First-principles data

Within r²SCAN, Ba3In2WO9 [Immm] is found to have an electron density of states mass of 3.9 m_e, an effective density of conduction states at 300 K of 2e+20 per cm³, a distance to the next conduction band of 0.01 eV, a hole mass of 1.3 m_e, a hole density of states mass of 3.3 m_e and an effective density of valence states at 300 K of 1.5e+20 per cm³.